Calculated properties

NdNi4In (F-43m) (on the lattice of NdNi4Cd) was studied in PBEsol, where its computed band gap equals 0.00 eV.
ordered Zn0.25Cd0.75Se0.25Te0.75 (Pmm2, No. 25) was studied in DD-RSH-CAM, where its computed band gap equals 1.77 eV.
Within r2SCAN+D3(BJ), YAlO3 (Pnma) (-1.2% uniaxial strain along [100]) is found to have an energy relative to the unstrained cell of 1.160 meV/atom and a uniaxial stress, positive in tension of -3.088 GPa.
RuNiCu (I4mm, No. 107) was studied in r²SCAN, where its resistivity times mean free path, ρλ (in the basal plane) equals 5.459 10⁻¹⁶ Ω m² and its resistivity times mean free path, ρλ (along c) equals 8.833 10⁻¹⁶ Ω m².